Computed values

1. MgCdZnO3 [#156], (0001) biaxial strain, ε = -2%: DFT-PBEsol lattice constant a 3.037 Å, c-axis lattice parameter 7.821 Å, mass density 6.648 g/cm³, mean nearest-neighbor separation 2.146 Å, minimum first-shell distance around Mg 2.098 Å, largest Mg–ligand distance in the first coordination shell 2.114 Å
2. CsCl-type AuZn: PW91 calculated band gap 0.00 eV; vs observed: band gap = 0 eV (CsCl type, a metal, no gap)
3. wurtzite GaP, +1.5% [1-100] uniaxial strain: DFT-PBEsol effective mass of electrons 0.17 m₀; vs observed: GaP (F-43m): electron mass = 0.25 m_e (n-type, cyclotron mass, B along [100], pulsed-field cyclotron resonance)
4. AgInSn [Cm], +2% biaxial strain in the (010) plane, other dimensions held: RPBE (remark: doubtful) average Fermi velocity 9.679 10⁵ m/s